| Crystal | Space group | Case | Theory | Remark | Result |
|---|---|---|---|---|---|
| SiC | F-43m | O on C's site at the C core of the 30° Shockley partial, Burgers vector 1/6⟨112⟩, line along ⟨110⟩, glide plane (111), core structure: glide set, with its core atoms paired along the line, one defect per 12.3 Å of line | HSE06 on r2SCAN geometries | the same calculation in r2SCAN missed its lab check in Si | defect–dislocation binding energy at midgap EF, q = +1 at the core and q = +2 in the bulk, positive for attraction 2.60 eV; defect–dislocation binding energy for q = +1, positive for attraction 3.37 eV; defect–dislocation binding energy for q = 0, positive for attraction 4.20 eV |
| amorphous CaMgSi2O6 | - | reaction Mg-O + NH3 → Mg-NH2 + H-O of one molecule with one Mg-O bond, at one 2.01 Å bond picked for a low transition state, with the attacked Mg bonded to 4 O, and the leaving O to 1 Si, 2 Mg and 1 Ca at angles of 87°, 113° and 126° to the bond | rev-vdW-DF2 on r2SCAN+rVV10 geometries | the same calculation in r2SCAN+rVV10 missed its lab check on reaction energies; a learned potential made the glass; other bonds change too; the search is unsure in glasses with a metal | ΔE_rxn (vs. free molecule + empty glass, negative = favourable) 0.43 eV |
| silanol-terminated SiO2 (α-cristobalite, (101) face) with 4.9 single ≡Si–OH sites per nm² | - | C atom (in C4H11HfO3; bonded to 3 H and C; one of 2 alike) of the adsorbed product of the step O-Hf(OEt)3* + H2O → O-Hf(OH)(OEt)2* + EtOH (earlier: Hf(OEt)4 monomer binds at O-H and loses OEt as EtOH), areal coverage of 0.61 per square nanometer | r2SCAN ΔSCF on r2SCAN+rVV10 geometries | not checked against measurements; the product may have lower forms | core-level C 1s binding-energy shift (relative to C bonded to 3 H and C in gaseous Hf(OEt)4) -0.13 eV |
| tungsten trioxide | P2_1/c | N interstitial | r2SCAN with HSE06 band edges | a lower state may be missing; a charge may not be stable; an unsure finite-size correction; the host's gap is unsure | E(+5/+3) - E_VBM 1.23 eV; E_CBM - E(+5/+3) 1.88 eV |